DFT results

formula	symmetry	theory	lowest Γ-point phonon frequency excluding acoustic modes (imaginary reported as negative) [cm⁻¹]
NiCu$_2$Zn$_3$	P4/mmm	PBEsol	94.17
Mg$_2$Sc$_6$O	Fm$\bar{3}$m	PBEsol	60.63
strontium dithionate	R3	rVV10	77.76
Pd$_3$In$_2$Sb	Cmcm	PET-OMat-S (machine-learned potential)	45.52